Computed values

Cu5Pd4Ge [P-1, No. 2] by r²SCAN -> shear modulus 54 GPa, Young's modulus 147 GPa
ScPtP [P-6m2] by r²SCAN -> shear modulus 41 GPa, Young's modulus 112 GPa
Cu2HgSnTeSe3 [Cm] by r²SCAN -> shear modulus 21 GPa, Young's modulus 56 GPa
In3Y7N2 [Cmmm, No. 65] by r²SCAN+rVV10 -> shear modulus 54 GPa, Young's modulus 132 GPa
Ag7CuP8O28 [C2, No. 5] by r²SCAN -> shear modulus 34 GPa, Young's modulus 91 GPa
Hg3AuMg4 [P4/mmm, No. 123] by r²SCAN -> shear modulus 20 GPa, Young's modulus 55 GPa
CaPtIn2 [Cmcm] by r²SCAN -> shear modulus 33 GPa, Young's modulus 87 GPa
Dy2SbSe [R-3m, No. 166] by r²SCAN+rVV10 -> shear modulus 47 GPa, Young's modulus 117 GPa